Computed values

formula, case, functional, remark, defect-induced initial-state Zn 2p core-level shift for one atom 2.4 Å from the defect center [eV], defect-induced initial-state In 3d core-level shift for one atom 2.6 Å from the defect center [eV], defect-induced initial-state Ga 2p core-level shift for one atom 2.7 Å from the defect center [eV], defect-induced initial-state O 1s core-level shift for one atom 2.9 Å from the defect center [eV], defect-induced initial-state O 1s core-level shift for one atom 3.0 Å from the defect center [eV], defect-induced initial-state O 1s core-level shift for one atom 3.1 Å from the defect center [eV]
a-HfO2/a-InGaZnO4 stack, "O vacancy (charge +2; 6.5 Å into the amorphous InGaZnO4 from the interface; nearest its centre are Zn at 2.4 Å, In at 2.6 Å and Ga at 2.7 Å) in a stack", PBEsol on HSE06 geometries, atoms' shifts narrowly missed their lab check; one small model of the interface, 1.12, 0.72, 0.43, 0.76, 0.19, 0.49